Simulation summary

Co/Ta(110), single adatom at a close-packed step by transition-state theory on r²SCAN+rVV10 with PBEsol's prefactor (remark: this method missed its lab check on barriers; functionals disagree on its spin; the slab's magnetism may be an artefact) => rate per path of hopping on the terrace (25 °C) 18000 s⁻¹, rate per path of hopping on the terrace (100 °C) 760000 s⁻¹, rate per path of hopping on the terrace (250 °C) 5.3e+07 s⁻¹, rate per path of hopping on the terrace (400 °C) 5.7e+08 s⁻¹